Calculated properties

compound & symmetry & system & observed & method & computed direct gap E_g,dir [eV] \\
\hline
corundum-type Mg₄Ta₂O₉ & - & +2.4% biaxial strain in the (11-20) plane & - & HSE06@PBE & 6.171 \\
monoclinic ordered Sn₀.₇₅Si₀.₂₅O₂ & No. 12 & -0.5% biaxial strain in the (001) plane & - & DFT-PBE & 1.329 \\
Tl2CsScF6 & I4/m & at 2 GPa & - & DFT-r2SCAN & 4.485 \\
InGaPAs & Cm & +1.5% uniaxial strain along [010], other dimensions held & - & PBE0@PBE & 1.697 \\
wurtzite AlSb & - & -0.75% uniaxial strain along [0001] & unstrained AlSb (cubic): smallest direct gap = 2.3 eV (4.2 K, at the Γ point) & RPBE+D3 & 1.004 \\
ordered GaSe₀.₅S₀.₅ & - & atomically thin sheet & - & DFT-PBE & 2.445 \\
rhombohedral Hf₂SiN₄ & No. 160 & - & - & GLLB-SC & 1.177 \\
tetragonal YSc₂N₃ & No. 139 & - & - & HSEsol & 1.253 \\
CdSn3O4 & P4mm & - & - & DFT (LDA) & 1.197 \\
monoclinic InAl₂AsP₂ & No. 8 & - & - & DFT-r2SCAN & 2.013 \\
trigonal SnPt₂S₃Se₃ & No. 156 & +1.5% uniaxial strain along [11-20], other dimensions held & - & DFT (LDA) & 0.784 \\
tetragonal ordered PbZr₀.₅Ti₀.₅O₃ & No. 123 & at 7.5 GPa & - & DFT (LDA) & 1.505 \\